Computed values

1. GaRbS2 in No. 15: r²SCAN+rVV10 mass density 3.28 g cm⁻³, energy above the convex hull of competing phases 54 meV per atom, cohesive energy per atom 3.71 eV atom⁻¹
2. Hf2O7Y2 in No. 8: r2SCAN mass density 7.70 g cm⁻³, cohesive energy per atom 7.55 eV atom⁻¹
3. IrLi2O4 in No. 13: r2SCAN mass density 6.00 g cm⁻³, cohesive energy per atom 4.44 eV atom⁻¹
4. CaZn(CO3)2 in I-42d: r2SCAN mass density 3.29 g cm⁻³, energy above the convex hull of competing phases 58 meV per atom, cohesive energy per atom 5.53 eV atom⁻¹; vs experimental value: CaZn(CO3)2 (minrecordite, R-3): density 3.445 g/cm³ (calculated from measured cell, X-ray density)
5. PtSn4 in Ccce: PBE mass density 8.98 g cm⁻³, energy above the convex hull of competing phases -8 meV per atom, cohesive energy per atom 3.92 eV atom⁻¹, total density of states (TDOS) at EF 0.31 per eV per atom
6. B3Li5Mg2N6 in No. 156: r2SCAN mass density 1.98 g cm⁻³, energy above the convex hull of competing phases 34 meV per atom, cohesive energy per atom 4.66 eV atom⁻¹
7. B2RhTa2 in No. 127: PBE mass density 13.51 g cm⁻³, energy above the convex hull of competing phases 78 meV per atom, cohesive energy per atom 7.57 eV atom⁻¹, total density of states (TDOS) at EF 0.57 per eV per atom
8. Cl4CrRb2 in No. 14: r²SCAN+rVV10 mass density 2.92 g cm⁻³, energy above the convex hull of competing phases 49 meV per atom, cohesive energy per atom 3.46 eV atom⁻¹; vs experimental value: Cl4CrRb2 (phase not stated): density 2.91 g/cm³
9. LiMnNiSi in F-43m: PBE mass density 5.24 g cm⁻³, energy above the convex hull of competing phases 106 meV per atom, cohesive energy per atom 4.00 eV atom⁻¹, total density of states (TDOS) at EF 0.18 per eV per atom
10. FeO4Sr in No. 88: r²SCAN+U mass density 4.18 g cm⁻³
11. Cs3CoO3I in P21/m: r²SCAN+U+rVV10 mass density 4.30 g cm⁻³, energy above the convex hull of competing phases 86 meV per atom
12. InSb in No. 166: r²SCAN+rVV10 mass density 5.61 g cm⁻³, cohesive energy per atom 2.86 eV atom⁻¹, total density of states (TDOS) at EF 0.004 per eV per atom; vs experimental value: InSb (F-43m): cohesive energy 2.78 eV per atom (enthalpy of atomisation); InSb (zincblende, F-43m): density 5.7751 g/cm³ (300 K)
13. NaB2F7 in Cmcm: PBE mass density 1.82 g cm⁻³, energy above the convex hull of competing phases -3 meV per atom, cohesive energy per atom 5.07 eV atom⁻¹
14. HfMgN2 in No. 141: r2SCAN mass density 8.59 g cm⁻³, cohesive energy per atom 6.09 eV atom⁻¹
15. CaI3Tl in No. 161: vdW-DF-cx mass density 4.94 g cm⁻³, energy above the convex hull of competing phases 45 meV per atom
16. Cu2LiTaTe4 in No. 121: r²SCAN+rVV10 mass density 6.43 g cm⁻³, energy above the convex hull of competing phases 48 meV per atom, cohesive energy per atom 3.95 eV atom⁻¹
17. Br6Co2Cr in No. 58: r²SCAN+U mass density 4.66 g cm⁻³, energy above the convex hull of competing phases 63 meV per atom
18. B10P2V7 in No. 187: PBE mass density 5.17 g cm⁻³, energy above the convex hull of competing phases 0 meV per atom, cohesive energy per atom 6.43 eV atom⁻¹, total density of states (TDOS) at EF 0.43 per eV per atom
19. CrTe4V in No. 10: r2SCAN mass density 6.53 g cm⁻³, energy above the convex hull of competing phases 25 meV per atom, cohesive energy per atom 3.31 eV atom⁻¹, total density of states (TDOS) at EF 0.24 per eV per atom
20. Hg3Rb2S4 in No. 72: r²SCAN+rVV10 mass density 6.10 g cm⁻³, energy above the convex hull of competing phases -52 meV per atom, cohesive energy per atom 2.51 eV atom⁻¹
21. half-Heusler CoNbSb: PBE mass density 8.53 g cm⁻³, cohesive energy per atom 5.11 eV atom⁻¹, total density of states (TDOS) at EF 1.48 per eV per atom; vs experimental value: density 8.853 g/cm³ (half-Heusler, polycrystal, from lattice constant, hot pressed at 1000 C, X-ray density)
22. Cr2Cs7F11 in No. 139: r²SCAN+U mass density 4.68 g cm⁻³
23. Cl2Ti3 in No. 164: rev-vdW-DF2 mass density 3.91 g cm⁻³, total density of states (TDOS) at EF 0.601 per eV per atom
24. KSbSeTe in No. 6: r²SCAN+rVV10 mass density 4.58 g cm⁻³, energy above the convex hull of competing phases 12 meV per atom, cohesive energy per atom 2.93 eV atom⁻¹